Simulation summary

Q: What does r2SCAN give for Ge(Al) in PtPdAgAl (space group P4mm, No. 99) (1/8 substitution)?
A: The density of electronic states g(E) within roughly 0.4 eV on either side of the Fermi level is 0.263 states/eV per atom.

Task: estimate the mBJ result for Al(Si) in GeSiC₃ (space group R-3m, No. 166) (1/8 substitution).
Answer: calculated largest spacing between adjacent energy levels near the Fermi level 1.016 eV and calculated energy separation between the highest filled and lowest empty states 0.000 eV

Task: estimate the PET-OMat-S (machine-learned potential) result for Ge substituting for In in Cu2InBi2Se2O4 (space group I4/mmm) (1 in 4) (remark: doubtful: it includes the strain energy of another functional's geometry).
Answer: substitution energy E_sub 0.88 eV

Q: What does r2SCAN+rVV10 give for Pb substituting for Ga in MnGaGe (space group P4/nmm) (1 in 8)?
A: The density of electronic states g(E) within roughly 0.4 eV on either side of the Fermi level is 0.444 states/eV per atom, the spin polarization P close to the Fermi level is -27.09 % and the maximum spin magnetic moment on a single atom is 3.532 Bohr magnetons.

Task: estimate the PBEsol result for ZnCd₇S₈ (space group Cm, No. 8).
Answer: V/N 24.1 Å³ per atom

Task: estimate the HSE06 result for Ge(Ga) (site 2 of 2) in ZnGa₄Al₅ (space group P-1, No. 2) (1/20 substitution).
Answer: density of electronic states g(E) within roughly 0.4 eV on either side of the Fermi level 0.323 states/eV per atom

Q: What does r2SCAN+rVV10 give for V(Fe)⁰ in LiMgFeO₃ (space group C2, No. 5) (cell size N_atoms = 36)?
A: The total spin magnetic moment of the cell is 2 Bohr magnetons and the maximum spin magnetic moment on a single atom is 3.943 Bohr magnetons.

Q: What does HISS give for IrAl₃ (space group P6₃/mmc, No. 194)?
A: The density of electronic states g(E) within roughly 0.4 eV on either side of the Fermi level is 0.157 states/eV per atom.

Q: What does BEEF-vdW give for Cd(In) in InGaAl₂Sb₄ (space group I-4, No. 82) (1/5 substitution)?
A: The calculated largest spacing between adjacent energy levels near the Fermi level is 0.586 eV and the calculated energy separation between the highest filled and lowest empty states is 0.000 eV.

Task: estimate the HSE12s result for the (10-10) surface of SnGe (space group P63mc) (7.5 Å film, hydrogen-capped) (remark: doubtful: this k-mesh is coarse for a metal).
Answer: ionization potential 4.88 eV

Q: What does MACE-MPA-0 (machine-learned potential) give for Ti₂CrCo (space group P4/mmm, No. 123)?
A: The V/N is 13.4 Å³ per atom.

Task: estimate the PBEsol result for P substituting for S in a sheet of MoSSe (1 in 12).
Answer: substitution energy E_sub 1.94 eV

Q: What does HSE06 give for SrAgZnSi₂ (space group I-4m2, No. 119) (remark: doubtful: it includes the strain energy of another functional's geometry)?
A: The heat of formation is -0.31 eV atom⁻¹.

Q: What does HSE06 give for the Pt₆Ge₃Si(010) surface (space group Amm2, No. 38) (3.5-Å-thick slab)?
A: The E_vac − E_CBM is 4.69 eV.

Q: What does r2SCAN give for a (10-10) film of PdAuSb₂ (thickness: approx. 15 Å)?
A: The electron work function is 4.66 eV.

Task: estimate the r2SCAN+rVV10+SOC result for YAu₂GaAl (space group P4/nmm, No. 129).
Answer: density of electronic states g(E) within roughly 0.4 eV on either side of the Fermi level 0.408 states/eV per atom